Computed values

With r2SCAN+U, we obtain for CoCuO3 in R-3, #148 a calculated energy gap of 1.06 eV.

Calculations on O9Ra2SrTi3 in Cmm2, #35 with HSE yield a calculated energy gap of 3.35 eV.